First-principles data

scalar-relativistic ωB97M-V predicts that an isolated pair of neutral Mn and As atoms (lowest electronic state found, classical scattering by the repulsive part of the potential, by centre-of-mass energy) (remark: not checked against measurements) has a σ$_m$ at 100 eV of 3.73 Å², a σ$_m$ at 300 eV of 2.30 Å², a σ$_m$ at 1000 eV of 1.19 Å² and a σ$_m$ at 3000 eV of 0.597 Å².
scalar-relativistic r2SCAN predicts that the lithium–rhenium neutral-atom pair in isolation (lowest-lying electronic state obtained) has an energy spacing of the two most stable electronic configurations identified at an interatomic distance of 0.4 Å of 0.99 eV, an energy spacing of the two most stable electronic configurations identified at an interatomic distance of 0.45 Å of 0.96 eV, an energy spacing of the two most stable electronic configurations identified at an interatomic distance of 0.5 Å of 0.88 eV, an energy spacing of the two most stable electronic configurations identified at an interatomic distance of 0.6 Å of 0.85 eV, an energy spacing of the two most stable electronic configurations identified at an interatomic distance of 0.7 Å of 0.91 eV and an energy spacing of the two most stable electronic configurations identified at an interatomic distance of 0.8 Å of 0.91 eV.
rev-vdW-DF2 gives the reaction Co(tmeda)Cl2* + Al(C2H5)3* → Co(tmeda)Cl* + Al(C2H5)3Cl* on Al/Co-terminated CoAl(110) (tmeda: tetramethylethylenediamine) (remark: this method missed its lab check; only an estimate, as no saddle converged) a reaction barrier referenced to the separately adsorbed reactants of 1.05 eV.
B2GP-PLYP-D3(BJ)//ωB97X-D3(BJ) predicts that the gas-phase dissociative electron attachment e⁻ + GaH2(OEt) → GaH(OEt)⁻ + H (remark: not checked against measurements) has an E$_{th}$ (thermochemical, 0 K) of 1.84 eV.
r2SCAN on r2SCAN+rVV10 geometries predicts that a surface Ga atom (bonded to 3 N, and to O of the adsorbate; level with the adsorbate-free surface's top heavy atom; Ga-N 1.90 to 1.93 Å, Ga-adsorbate O 1.87 Å) beside reacted acetylacetone (enol) (split into C5H7O2 (on Ga) and H (on N)) on pristine GaN (10$\bar{1}$0) facet (adsorption density 1.01 nm⁻²) (remark: other products may be lower) has a ground-state Bader charge of Ga of 1.72 e and a final-state Bader charge of Ga, including the core-hole charge of 2.06 e.
r2SCAN+rVV10 with HSE06 band edges predicts that germanium substituting for sulfur in rhombohedral molybdenum disulfide (at the 3a Wyckoff position with 3 Mo nearest neighbours, average distance 2.40 Å) (remark: such peaks were too low in GaN) has an emission peak energy for radiative hole capture in charge state -2 of 0.82 eV.
PBEsol on rescaled r2SCAN geometries gives a freestanding NW (wire axis ∥ [100], D = 1.52 nm) of cubic Ta (tantalum) in Im$\bar{3}$m (33-atom repeat unit) (remark: not checked against measurements) a formation energy per atom relative to the parent bulk crystal at 0 K of 0.820 eV per atom and an excess energy normalized by the nominal surface area at 0 K of 2.80 J/m2.
r2SCAN-D4//ωB97X-D3(BJ) predicts that Cl⁻ formation from gaseous CoCl$_2$ by electron-induced ion-pair dissociation, leaving CoCl⁺ (remark: not checked against measurements) has an E$_{th}$ (thermochemical, 0 K) of 9.47 eV.